First-principles data

According to r²SCAN, a Co atom occupying a Ge lattice site in zinc-blende Ge0.5Si0.5 [F-43m, No. 216] (ordered model, q = -1) (remark: rough, as its electronic state depends on the k-points; rough, as its distortion may be an artifact of one k-point) has a distance between Co and its nearest Si neighbour of 2.18 Å, a bond-stretching force constant k between Co and its nearest Si neighbor of 9.8 eV/Å², an interatomic distance r(Co–Si) to the 2nd through 3rd closest Si atoms of 2.20 Å, a radial force constant kr between Co and each of the 2nd to 3rd closest neighbouring Si atoms of 7.9 eV/Å², a separation between cobalt and its 4th closest neighboring silicon atom of 2.21 Å and a Co–Si stretching force constant for the 4th nearest Si atom of 9.1 eV/Å².